Simulation summary

| formula | symmetry | case | theory | remark | result |
|---|---|---|---|---|---|
| (001) orthorhombic Si6TaTi2 surface | C222 | 19.6 Å thick film | r2SCAN+SOC | - | surface energy 2.1 J m⁻² |
| tetragonal Al4LaSc5 | P4/mmm | substitutional Ba on the La site (BaLa), 1 in every 4 substituted | DFT-r2SCAN | - | substitution energy 1.0 eV |
| monoclinic NbTe4Zr | C2/m | - | DFT-r2SCAN | - | electronic DOS in a window of about ±0.4 eV centered on the Fermi energy 0.531 states/eV per atom |
| monoclinic As5Ga5InP | P2 | substitutional Te on the As site (TeAs) (site 3 of 3), 1 in every 10 substituted | DFT-r2SCAN | - | lattice parameter a 5.784 angstrom; lattice constant b 5.775 angstrom; unit cell dimension c 9.101 angstrom; average nearest-neighbor distance at the 4-coordinate dopant site 2.739 angstrom; change in cell volume per atom 3.715 % |
| TaCl3Br | Immm | neutral Br interstitial, 30-atom cell | r2SCAN+D3(BJ)-ATM | - | calculated widest band gap in the vicinity of the Fermi level 0.820 eV; calculated highest occupied to lowest unoccupied eigenvalue gap 0.820 eV |
| hexagonal Al3Ge2Sc3Zn | P-62m | - | DFT-PBEsol | - | cell volume per atom 17 Å³/atom |
| Nb2W2S7Te | P3m1 | Sc substituting for W (site 2 of 2), 1 in 6 | GFN1-xTB (tight binding) | - | electronic DOS in a window of about ±0.4 eV centered on the Fermi energy 0.833 states/eV per atom |
| Cu2GeS3 | Imm2 | Br substituting for S (next to 2 Cu and 2 Ge), 1 in 15 | GAM | doubtful: it includes the strain energy of another functional's geometry | substitution energy 0.5 eV |